Computed values

PBEsol on HSE06 geometries gives the point defect Li_In in bixbyite diindium trioxide (defect charge -1, S = 1/2, In position (6 × O, d_avg = 2.19 Å), ~C1 point symmetry) (remark: this charge is never the stable one) a combined contribution of all indium atoms to the net spin magnetisation of -0.02 electrons, a combined contribution of all lithium atoms to the net spin magnetisation of 0.00 electrons and a combined contribution of all oxygen atoms to the net spin magnetisation of 1.02 electrons.